Within PBEsol on HSE06 geometries, a N<sub>i</sub> center in 2H-aluminum nitride (charge +1, spin 1, about Cs symmetry, nucleus: Al with 4 N at 1.87 to 1.90 Å, 4.46 Å from the atom with the most spin, mean of 2 alike) is found to have a quadrupole coupling eQVzz/h of ²⁷Al of -2.73 MHz and a net spin on the atom (in its Voronoi cell) of 0.005 electrons.
Within r2SCAN, a Zn atom (bonded to 5 O at 1.94 to 2.30 Å) in amorphous In-Ga-Zn oxide (In:Ga:Zn = 10:1:1) (defect-free, quenched sample 3) (remark: such values missed their lab check; a learned potential made the glass) is found to have a quadrupole coupling C_Q of ⁶⁷Zn of 17.3 MHz and a field-gradient asymmetry η of 0.60.
A Ta<sub>i</sub> center in baddeleyite-type hafnium oxide (charge -2, spin 1/2, about C1 symmetry, nucleus: O with 4 Hf at 2.16 to 2.25 Å, 3.06 Å from the atom with the most spin) was studied in DD-PBE0 on HSE06 geometries (remark: this charge is never the stable one), where its isotropic ¹⁷O hyperfine coupling a equals -52.8 MHz, its axial ¹⁷O hyperfine coupling b (A∥ = a + 2b) equals -8.34 MHz, its quadrupole coupling eQVzz/h of ¹⁷O equals -0.70 MHz and its net spin on the atom (in its Voronoi cell) equals 0.092 electrons.
Within B3LYP-D4/C-PCM with no outer waters, the [Ni(C<sub>3</sub>H<sub>4</sub>N<sub>2</sub>)<sub>2</sub>(H<sub>2</sub>O)<sub>4</sub>]2+ cation in aqueous media (octahedral, triplet, ligand bound by 2 ring N, protonated at ring N ×2; ligand, in any protonation state: imidazole) is found to have a bond length from Ni to the ligand's ring N of 2.046 Å, a shortest bond length from Ni to water of 2.130 Å and a longest bond length from Ni to water of 2.142 Å.
A P<sub>N</sub> center in beta-silicon nitride (charge 0, on the N site with 3 Si at 1.73 to 1.74 Å, atom: Si with 3 N at 1.72 to 1.74 Å and 1 P at 2.10 Å, 2.1 Å from the defect) was studied in PBEsol ΔSCF on r2SCAN geometries (remark: such values missed their lab check; the frozen core may make Si's shifts 10 to 20% too large), where its core-level Si 2p binding-energy shift (relative to the perfect crystal) equals -0.65 eV.
Dichlorobis(cyclopentadienyl)hafnium adsorbed on bare Ru(0001) (1.01 nm² cell) was studied in r2SCAN+rVV10, where its molecular adsorption energy (negative if bound) equals -2.12 eV.
Within B3LYP-D4/C-PCM with 12 explicit outer waters, [Al(C<sub>2</sub>H<sub>4</sub>NO<sub>2</sub>)<sub>2</sub>(H<sub>2</sub>O)<sub>2</sub>]+ in aqueous media (octahedral, singlet, ligand bound by 2 amine N and 2 carboxyl O; ligand, in any protonation state: glycinate) is found to have a mean bond length from Al to the ligand's carboxyl O of 1.864 Å, a mean bond length from Al to the ligand's amine N of 2.041 Å, a mean bond length from Al to water of 1.914 Å, a number of hydrogen bonds donated to the outer waters of 7 and a number of hydrogen bonds accepted from the outer waters of 2.
Within HSE06 ΔSCF on r2SCAN geometries, a random atom in amorphous In-Zn oxide (In:Zn = 2:1) (defect-free) (remark: not checked against measurements; a learned potential made the glass) is found to have a core-level Zn 2p binding-energy shift (relative to its element's mean in the defect-free film, mean over 4 sites) of -0.35 eV, a core-level Zn 2p binding-energy shift (relative to its element's mean in the defect-free film, lowest of 4 sites) of -0.56 eV, a core-level Zn 2p binding-energy shift (relative to its element's mean in the defect-free film, highest of 4 sites) of -0.08 eV and a scatter (1σ) of the core-level Zn 2p binding-energy shift (over 4 sites) of 0.22 eV.
gaseous Zn(Me-amd)2 (name: bis(N,N'-dimethylacetamidinato)zinc) was studied in ωB97X-D3(BJ), where its zero-point energy equals 7.164 eV.
Within LAK on r2SCAN geometries, an O atom (bonded to 2 In and 2 Zn; 3.33 Å from the defect) at an O vacancy (charge +2; the missing O was bonded to 1 In, 1 Ga and 1 Zn; nearest metals Zn at 2.0 Å, Ga at 2.3 Å, In at 2.5 Å, Ga at 3.1 Å and Ga at 3.3 Å) in InGaZnO<sub>4</sub> in the amorphous state (remark: such values missed their lab check; a learned potential made the glass; the sign means little, as η is near 1) is found to have a quadrupole coupling C_Q of ¹⁷O of -1.62 MHz.
the gas-phase reaction BPh3 → BPh2 + Ph was studied in a collision-limit estimate on r2SCAN-D4//PBE0-D3(BJ) (remark: not checked against measurements), where its log10 of an upper bound on the high-pressure rate constant in s⁻¹ (200 °C) equals -28.5, its log10 of an upper bound on the high-pressure rate constant in s⁻¹ (300 °C) equals -19.8 and its log10 of an upper bound on the high-pressure rate constant in s⁻¹ (400 °C) equals -13.7.
Within scalar-relativistic LDA, a single gas-phase pair of neutral F and Lu atoms (lowest electronic state found, head-on collision, by centre-of-mass energy) (remark: not checked against measurements) is found to have a distance of closest approach (at 1 eV) of 1.361 Å, a distance of closest approach (at 3 eV) of 1.328 Å, a distance of closest approach (at 10 eV) of 1.240 Å, a distance of closest approach (at 30 eV) of 1.092 Å, a distance of closest approach (at 100 eV) of 0.878 Å and a distance of closest approach (at 300 eV) of 0.685 Å.